## Si, S_Si-V_Si complex, charge -1, spin 1/2, about Cs symmetry, nucleus: Si with 4 Si at 2.37 to 2.43 Å, 2.43 Å from the atom with the most spin, mean of 2 alike
DFT-HSE06 results
remark: sensitive to the k-mesh; rough, as it's sensitive to the k-mesh; the isotropic part lacks core polarization
²⁹Si A-tensor principal component of least magnitude: -54.2 MHz
middle principal silicon-29 HFC value by magnitude: -56.8 MHz
²⁹Si HF tensor principal value Aii (largest in magnitude): -73.6 MHz